Simulation summary

## H2 adsorbed on Ir(111) precovered with 1.2 (MeCp) per nm², 1.61 nm² cell
r2SCAN+rVV10//rev-vdW-DF2 results
remark: the same calculation in rev-vdW-DF2 missed its lab check on clean surfaces
E_ads (negative if bound): -0.09 eV

## hafnon (HfO4Si), point defect V_O, M_tot = 0 μ_B at q = -2, M_tot = 1 μ_B at q = -3
HSE06 hybrid DFT results
remark: the spin is unsure
charge-state transition level (−2/−3) referenced to the VBM: 6.69 eV
charge-state transition level (−2/−3) under the CBM: 0.55 eV

## Mo(C2H4)F4(a) → MoF4(a) + C2H4(a) on the molybdenum (110) surface
rev-vdW-DF2 results
remark: this method puts whole depositions too far uphill
ΔE_rxn (species adsorbed separately): -0.48 eV

## 5-coordinated surface site of GaF3 (01-12), ligand transfer F* + BCl3 → Cl* + BFCl2, which hands Cl to a top Ga atom (originally bonded to 5 F), cell area 2.01 nm²
transition-state theory on r2SCAN+rVV10 results
remark: this method missed its lab check on barriers; a lower path may exist; the products lie above the transition state; the saddle may be that of another motion
log10 k (k in s⁻¹) at 150 °C, starting from the adsorbed state: 10.9
log10 k (k in s⁻¹) at 250 °C, starting from the adsorbed state: 11.3
log10 k (k in s⁻¹) at 350 °C, starting from the adsorbed state: 11.6

## amorphous In-Ga-Zn oxide (In:Ga:Zn = 3:1:1), O atom (bonded to 2 In and 1 Ga at 1.88 to 2.15 Å) (the lower in coupling of 2 such), defect-free, quenched sample 4
r2SCAN with semicore states results
remark: such values missed their lab check; a learned potential made the glass
electric quadrupole coupling constant C_Q of the O-17 nucleus: 2.47 MHz

## ferroelectric LiTaO3 [R3c], interstitial Na
r2SCAN with HSE06 band edges results
remark: a lower state may be missing; a further charge may be stable
lowest stable charge state: 0.00 e

## amorphous InGaZnO4 with a low mass density of 5.24 g cm⁻³, O atom (bonded to 1 In, 1 Ga and 1 Zn at 1.83 to 2.05 Å), undefected host, quenched structure no. 3
r2SCAN meta-GGA results
remark: such values missed their lab check; a learned potential made the glass
electric quadrupole coupling constant C_Q of the O-17 nucleus: 4.91 MHz
ηQ: 0.26

## the reaction NiCl2* + SiH3* → NiCl* + SiH3Cl* on Ni-terminated δ-Ni2Si(100) (axes b < a < c)
harmonic transition-state theory on r2SCAN+rVV10//rev-vdW-DF2 results
remark: the same calculation in rev-vdW-DF2 missed its lab check on barriers; further bonds break past the saddle
200 °C forward rate constant per site at unit coverages, log10(k/s⁻¹): -0.3
300 °C forward rate constant per site at unit coverages, log10(k/s⁻¹): 2.0
400 °C forward rate constant per site at unit coverages, log10(k/s⁻¹): 3.7
base-10 logarithm of the per-site reverse rate constant in s⁻¹ at 300 °C and unit coverages: 5.9

## amorphous indium gallium zinc oxide with an atomic ratio of In:Ga:Zn = 5:1:6, O atom (bonded to 1 In, 1 Ga and 2 Zn; 3.32 Å from the defect) at an O vacancy holding two H (charge +2; as one H on metal and a hydroxyl; the missing O was bonded to 1 In and 3 Zn; nearest metals Zn at 1.8 Å, In at 2.0 Å, Zn at 2.4 Å, Zn at 2.4 Å and In at 3.6 Å)
HSE06 on r2SCAN geometries results
remark: such values missed their lab check; a learned potential made the glass; includes a lasting rearrangement of the glass
electric quadrupole coupling constant C_Q of the O-17 nucleus: -3.28 MHz

## amorphous Ga-Zn-O with Ga:Zn = 1:2, Zn atom (neighbours O at 2.01, 2.03 and 2.15 Å; nearest metal Zn at 2.90 Å; 1.8 Å from the defect) with the most spin in its sphere at an O vacancy (charge +1; the missing O was bonded to 4 Zn; nearest metals Zn at 1.8 Å, Zn at 2.4 Å, Zn at 2.5 Å, Zn at 2.5 Å and Ga at 3.2 Å)
HSE06 on r2SCAN geometries results
remark: a learned potential made the glass; this form is never the stable one in HSE06
site-projected s spin magnetisation (PAW sphere): 0.124 electrons
p-orbital spin population in the atom's PAW sphere: 0.050 electrons
d contribution to the atomic spin moment inside the PAW sphere: 0.000 electrons

## Sc(CH3)I2(a) → ScI2(a) + CH3(a), Al3Sc(111), Al/Sc termination
harmonic transition-state theory on rev-vdW-DF2 results
remark: this method missed its lab check on barriers
log10 of the forward rate constant in s⁻¹ at 200 °C: 6.6
log10 of the forward rate constant in s⁻¹ at 300 °C: 7.7
log10 of the forward rate constant in s⁻¹ at 400 °C: 8.5
base-10 logarithm of the per-site reverse rate constant in s⁻¹ at 300 °C and unit coverages: 9.8

## diamond cubic Si, point defect Ta_i, lowest-energy state along the hop path
DFT (PBEsol) results
remark: the same calculation in r2SCAN missed its lab check
relaxation volume ΔV_rel of the 0 charge state: 4.6 Å3

## amorphous In-Zn-O with In:Zn = 2:1, In atom (bonded to 5 O at 2.06 to 2.23 Å), undefected host, quenched structure no. 2
LAK on r2SCAN geometries results
remark: such values missed their lab check, which had only other elements; a learned potential made the glass
¹¹⁵In NMR quadrupolar coupling parameter C_Q: 225 MHz

## CsCl-type AgSc, after r2SCAN structural relaxation
r2SCAN + Boltzmann transport with a constant mean free path results
remark: this method missed its lab check
apparent charge-carrier density from the modulus of the mean Hall constant at 295 K: 11.9 ×10²² cm⁻³
Hall mobility per nm of mean free path at 295 K: 0.532 cm2/V·s

## bare Ru(0001), surface Ru atom (bonded to H and 9 Ru, and to Si of the adsorbate; 0.1 Å above the adsorbate-free surface's top heavy atom; one of 3 alike) beside reacted SiH4 (split into SiH (on Ru) and 3 × H (on Ru)), coverage 0.99 per nm²
r2SCAN ΔSCF on r2SCAN+rVV10 geometries results
remark: its lab check passed, but had no case like this; other products may be lower
Ru 3d5/2 BE (vs. EF, one-point calibration to experiment): 279.64 eV
Ru 3d5/2 core-level shift with respect to the substrate line: -0.36 eV
initial-state contribution to the Ru 3d5/2 core-level shift relative to the substrate peak: -0.37 eV
Ru 3d5/2 final-state shift vs. the substrate line: 0.01 eV

## adsorbed atomic H on Al-terminated RuAl(100) precovered with 14.9 × 10¹⁴ F atoms/cm², A = 1.07 nm²
r2SCAN+rVV10//rev-vdW-DF2 results
remark: the same calculation in rev-vdW-DF2 missed its lab check on clean surfaces; the surface itself rearranges
formation energy E_f with respect to gaseous H2: -0.50 eV
ΔE_ads relative to the clean surface (positive = weaker adsorption): -0.40 eV

## the reaction CH3C* + O* → CH2C* + OH* on W(110)
harmonic transition-state theory on optB88-vdW//rev-vdW-DF2 results
remark: the same calculation in rev-vdW-DF2 missed its lab check on barriers
200 °C forward rate constant per site at unit coverages, log10(k/s⁻¹): -5.3
300 °C forward rate constant per site at unit coverages, log10(k/s⁻¹): -2.3
400 °C forward rate constant per site at unit coverages, log10(k/s⁻¹): -0.1
base-10 logarithm of the per-site reverse rate constant in s⁻¹ at 300 °C and unit coverages: 9.6

## gaseous TeBr(NH2)⁺, doublet, cation of: amidobromotellurium
ωB97X-D3(BJ) results
interatomic distance d(Te-Br): 2.390 angstrom
interatomic distance d(Te-N): 1.926 angstrom
Br–Te–N angle: 97 deg

## hydroxylated α-cristobalite SiO2(101) with 4.9 single silanols per nm², reaction O-H* + SiMe3(OEt) → O-SiMe3* + EtOH (first ligand exchange), surface supercell of 1.63 nm²
ωB97M-V//r2SCAN+rVV10 results
remark: r2SCAN+rVV10 missed its lab check on barriers
Ea (relative to the adsorbed state): 1.24 eV
ΔETS with reactants at infinite separation as reference: 0.37 eV
activation energy of the reverse reaction starting from the adsorbed products: 1.70 eV
effective energy barrier including the desorption step (largest climb from any state to any later state): 1.24 eV

## HfO2 (amorphous), one H2O molecule, energetically preferred site in one glass model, centered 2.08 Å from the nearest atom of the unperturbed network, closest approach H–O at 1.43 Å, guest at rest
r2SCAN+rVV10 results
remark: a learned potential made the glass; bonds of the glass change; for the intact gas, which may also react with the glass
7th highest harmonic frequency from the guest-only partial Hessian: 450 cm-1
8th highest harmonic frequency from the guest-only partial Hessian: 370 cm-1
9th highest harmonic frequency from the guest-only partial Hessian: 260 cm-1

## gas-phase reaction Hf(MeCp)2(CH3)2 + HOSiH2OSiH2OH → Hf(OSiH2OSiH2OH)(MeCp)(CH3)2 + MeCpH, path: direct proton transfer from the second OH; second reactant: a molecular model of a pair of neighbouring silanols; surface modeled: silica; MeCpH: 1-methylcyclopentadiene
r2SCAN-D4//ωB97X-D3(BJ) results
remark: not checked against measurements; part of the path wasn't followed, so the barrier may be higher
298 K enthalpy of the transition structure for elementary step 2 of 2 on the singlet PES relative to infinitely separated reactants: 22.0 kJ/mol

## clean and atomically smooth fcc Cu(331) surface, p(1×1) cell
r2SCAN + Boltzmann transport results
remark: this method missed its lab check
fraction of drift momentum lost in surface scattering, 1 - p (0 if specular): 0.337
one surface's contribution to (ρ − ρ0)d in a thick film, averaged over all current directions: 4.29 μΩ cm nm
thickness-normalised excess resistivity Δρ·d for one surface of a thick film, current in the [1-10] direction: 1.48 μΩ cm nm
thickness-normalised excess resistivity Δρ·d for one surface of a thick film, current in the [11-6] direction: 7.10 μΩ cm nm
fraction of drift momentum lost in electron scattering, 1 - p, before relaxation (0 if specular): 0.339
Δρ·d per surface, thick-film limit, p = 0: 12.72 μΩ cm nm

## unsupported 8-cation-layer (110) slab cleaved from ferroelectric o-ZrO2 (Pca21), polar axis along c, 5 H2O adsorbed on each surface per 37 Å² cell
r2SCAN on r2SCAN+rVV10 geometries results
remark: not checked against measurements; some molecules are loosely bound and turn easily; sensitive to the arrangement of H
size of the vacuum-level shift from one face to the other: 0.01 eV

## fluorine-doped SnO2 (P42/mnm) with [F_O] = 8.6×10²⁰ cm⁻³ (1.56% of that sublattice), periodically doped with neutral impurities, r2SCAN cell parameters from before doping, excluding SOC
HSE06 on r2SCAN geometries results
remark: this method missed its lab check
EF − EV: 3.841 eV
upward shift of the absorption onset energy: 1.179 eV
optical effective mass of electrons m*_opt: 0.356 m_0
unscreened free-carrier plasma energy: 1.83 eV

## C in place of one Si atom 3.8 Å below the Co/Si-terminated CoSi2(110) surface
RPBE on rescaled rev-vdW-DF2 geometries results
remark: the same calculation in rev-vdW-DF2 missed its lab check on pure metals
substitutional defect formation energy (μ_C from gaseous CH4 minus 2 H2, μ_Si from bulk solid Si): 4.08 eV

## GaN(10-10) (clean surface), surface Ga atom (bonded to 3 N, and to O of the adsorbate; 0.1 Å below the adsorbate-free surface's top heavy atom) beside reacted acetic acid (split into C2H3O2 (on Ga) and H (on N)), 1.01 nm⁻² coverage
PBEsol ΔSCF on r2SCAN+rVV10 geometries results
remark: its lab check passed, but had no case like this; other products may be lower
Ga 2p3/2 core-level shift with respect to the substrate line: 0.80 eV

## AlN [P63mc], wurtzite, [2-1-10] tension at a fixed hydrostatic pressure of 8 GPa, other stress components relaxed, stress and strain relative to the hydrostatic state
r2SCAN meta-GGA results
enthalpy per atom at 1% tensile strain relative to zero strain: 1.1 meV atom⁻¹
enthalpy per atom at 2.5% tensile strain relative to zero strain: 6.6 meV atom⁻¹
enthalpy per atom at 5% tensile strain relative to zero strain: 25.1 meV atom⁻¹
enthalpy per atom at 7.5% tensile strain relative to zero strain: 53.6 meV atom⁻¹
enthalpy per atom at 10% tensile strain relative to zero strain: 90.1 meV atom⁻¹
enthalpy per atom at 12.5% tensile strain relative to zero strain: 132.4 meV atom⁻¹

## Mo-substitutional Sn in freestanding ML 2H-MoS2
r2SCAN+rVV10 results
stable charge state at midgap Fermi level: 0.00 e

## LiGe [I41/a], r2SCAN structure
HSE06 + Boltzmann transport with a constant mean free path results
remark: not checked against measurements; its Fermi surface is small, so slight doping could change this greatly
three-axis-averaged transverse orbital Δρ/ρ(0) at Bℓ = 100 T nm (ℓ the mean free path): 4.2 %
three-axis-averaged transverse orbital Δρ/ρ(0) at Bℓ = 1000 T nm (ℓ the mean free path): 210 %
three-axis-averaged longitudinal orbital magnetoresistance at Bλ = 100 T·nm: 1.5 %
three-axis-averaged longitudinal orbital magnetoresistance at Bλ = 1000 T·nm: 20 %

## amorphous Ta2O5 surface bearing 4.7 OH groups per nm², reaction O-H* + MoO2Cl2 → O-MoO2Cl* + HCl at a full inhibitor layer of trimethoxy(propyl)silane (bound by Si(nPr)(OMe)3 + H* → SiC5H13O2* + CH4O; 1.6 per nm²), less one molecule per cell,, cell footprint 1.27 nm², gas pressure set to 10 Pa
transition-state theory on optB88-vdW//r2SCAN+rVV10 results
remark: not checked against measurements; an unconfirmed saddle; one patch of a glass that a learned potential made; the slab has a lower form; with estimated vibrations
lg(r_net / s⁻¹) per site, competing pathways excluded, T = 250 °C: 3.8
lg(r_net / s⁻¹) per site, competing pathways excluded, T = 400 °C: 3.2
lg(r_net / s⁻¹) per site, competing pathways excluded, T = 550 °C: 2.6

## pristine α-Al2O3(0001), surface Al atom (bonded to 3 O, and to O of the adsorbate; 0.5 Å above the adsorbate-free surface's top heavy atom) beside intact adsorbed CF3COOH, 0.73 nm⁻² coverage
HSE06 ΔSCF on r2SCAN+rVV10 geometries results
remark: its lab check passed, but had no case like this; at best metastable, as a reacted form is lower; a bond of the surface opens
Al 2p3/2 core-level shift with respect to the substrate line: 0.05 eV

## TS3 of the aqueous Si(OH)2F-NHSiH3 + H3PO4 reaction (Si–N cleavage, cluster model of SiN_x), 3 further explicit waters, etchant at 1 mol/L, associative path; at this point: Si-N breaks
ωB97M-V/SMD//B3LYP-D4 results
WBI of the Si–N bond to the leaving group: 0.20
intrinsic atomic orbital partial charge on the central silicon atom: 1.95 e
intrinsic atomic orbital (IAO) charge of the departing nitrogen: -0.98 e